Computed values

Within r²SCAN+rVV10, a Co₂PtNi(100) slab (I4/mmm) (5.4 Å film) (remark: doubtful: it includes the strain energy of another functional's geometry) is found to have a surface energy σ of 2.7 J m-2.
A (110)-oriented film of W₃GeSi₅ (about 9 Å thick, with Pt for the outermost Ge) was studied in BEEF-vdW, where its electronic DOS in a window of about ±0.2 eV centered on the Fermi energy equals 0.483 states/eV per atom.
Within hybrid DFT (HSE06), Br on the I site (Br_I) in BeAg₂I₄ (I4̄2m) (5% Br) is found to have a cell parameter a of 6.592 angstrom, a c lattice constant of 11.62 angstrom, an average distance from the impurity site to its closest neighbour of 2.168 angstrom and a change in average atomic volume of -0.766 %.
Within rVV10, Hf4S3Se4Te (P3m1) is found to have a bulk modulus B of 36 GPa.
Pt substituting for Rh in Y2IrRh (P4/mmm) (1 in 8) was studied in PET-OMat-S (machine-learned potential), where its substitution energy equals -0.7 eV.
Within SevenNet-l3i5+D3(BJ) (machine-learned potential), S on the O site (S_O) (site 1 of 14) in La₂Si₂O₇ (P1) (1 in 28) is found to have a substitution energy of 3.2 eV.
CdGa₂Se₂Te₂ (C2) was studied in revM11, where its theoretical largest eigenvalue gap in the neighborhood of the Fermi level equals 6.269 eV and its theoretical occupied-unoccupied gap equals 6.269 eV.
A neutral Sb-on-In antisite defect (Sb_In) (site 2 of 3) in In₅AlSb₆ (P4̄m2) (24-atom cell) was studied in r²SCAN+SOC, where its theoretical occupied-unoccupied gap equals 0.000 eV.